Task: estimate the r2SCAN result for MnFeIr4Ga2 intermetallic (space group No. 123).
Answer: absorption of a small sphere in water (400 to 700 nm) 9.4 μm²/μm³ and absorption of a small sphere in water (700 to 1350 nm) 3.6 μm²/μm³

Task: estimate the r2SCAN result for BaMg11Pd intermetallic (space group No. 12).
Answer: absorption of a small sphere in water (400 to 700 nm) 15 μm²/μm³ and absorption of a small sphere in water (700 to 1350 nm) 3.0 μm²/μm³

Q: What does r2SCAN give for YMn6Ga2Sn4 intermetallic (space group No. 191)?
A: The absorption of a small sphere in water (400 to 700 nm) is 18 μm²/μm³ and the absorption of a small sphere in water (700 to 1350 nm) is 4.9 μm²/μm³.

Q: What does r2SCAN give for RhIr2Pt intermetallic (space group No. 160)?
A: The absorption of a small sphere in water (400 to 700 nm) is 7.3 μm²/μm³ and the absorption of a small sphere in water (700 to 1350 nm) is 1.5 μm²/μm³.